Computed values

MACE-MPA-0 (machine-learned potential) predicts that Cd₃Al₂Te₆ in #146 has a formation energy of -0.46 eV per atom. PET-MAD-S 1.6 (machine-learned potential) predicts that AlP₃ in #166 has a formation energy of -0.26 eV per atom. HSE06 predicts that Li4Sr3SnGeN6 in Cm has a formation energy of -0.50 eV per atom. PBEsol gives MgIn₂GeN₄ in #6 a formation energy of -0.28 eV per atom. LDA predicts that BaIn₂Te₄ in #66 (remark: doubtful: it includes the strain energy of another functional's geometry) has a formation energy of -0.73 eV per atom. r2SCAN predicts that Ba₂AuO₂Cl in #166 (remark: doubtful: it includes the strain energy of another functional's geometry) has a formation energy of -2.32 eV per atom. r2SCAN predicts that Ca₆Se₃S₂ in #12 has a formation energy of -2.12 eV per atom. LDA predicts that Cd3Hg2Te5 in Imm2 has a formation energy of -0.28 eV per atom. PET-OMAD-S (machine-learned potential) gives Al₃GaP₂As₂ in #25 a formation energy of -0.46 eV per atom. PET-OMAD-S (machine-learned potential) predicts that Ti2Pt2GeC in R3m has a formation energy of -0.13 eV per atom. TM gives Cs₂LiAlF₆ in #164 a formation energy of -3.30 eV per atom. PBEsol gives LaNiZnGa in #160 a formation energy of -0.43 eV per atom. mBEEF gives CeCuOTe in P4/nmm a formation energy of -2.03 eV per atom. r2SCAN predicts that YV₂Al₄ in #139 has a formation energy of -0.40 eV per atom. PET-OMAD-S (machine-learned potential) gives CaZn₂Al in #166 a formation energy of -0.20 eV per atom. r2SCAN+D3(BJ) predicts that YAlHfN2 in C2/m has a formation energy of -1.38 eV per atom. r2SCAN+SOC predicts that TaNb2Au6Ga3 in Cmmm has a formation energy of -0.11 eV per atom. r2SCAN gives Ag2FeSnS4 in Fmm2 a formation energy of -0.40 eV per atom. In the lab, Ag2FeSnS4 (phase not stated) shows a formation enthalpy of -345.3 kJ/mol, or -0.4473 eV/atom (298 K, EMF). PET-OMAD-S (machine-learned potential) gives ScHf₄ in #87 a formation energy of 0.05 eV per atom. r2SCAN predicts that WMoGe₄ in #12 has a formation energy of 0.01 eV per atom. HSE06 gives In2GaAlP3Sb in Cm a formation energy of -0.35 eV per atom. PBEsol predicts that Zr2S in P-3m1 has a formation energy of -1.20 eV per atom. r2SCAN predicts that Li₅AlO₄ in #10 has a formation energy of -2.35 eV per atom. PET-OMAD-S+D3(BJ) (machine-learned potential) gives In₂STeSe in #9 a formation energy of -0.40 eV per atom. RPA@r2SCAN predicts that VGaRu₂ in #123 has a formation energy of -0.43 eV per atom. HSE06 predicts that RuCu in P4mm has a formation energy of 0.29 eV per atom. LDA gives SnGe₃Se₈ in #81 (remark: doubtful: it includes the strain energy of another functional's geometry) a formation energy of -0.20 eV per atom. PBEsol predicts that SnGeSeTe in P4mm has a formation energy of -0.25 eV per atom. optB88-vdW gives KAg₂SbSe₄ in #121 (remark: doubtful: it includes the strain energy of another functional's geometry) a formation energy of -0.34 eV per atom. PET-OMAD-S (machine-learned potential) predicts that CsAlH₄ in #216 has a formation energy of -0.20 eV per atom. Measurements on CsAlH4 (phase not stated) find a formation enthalpy of -165 kJ/mol (298 K). GAM predicts that InAl3Bi4 in Cm has a formation energy of 0.50 eV per atom. HSE06 predicts that InGa₄PAs₄ in #160 has a formation energy of -0.42 eV per atom.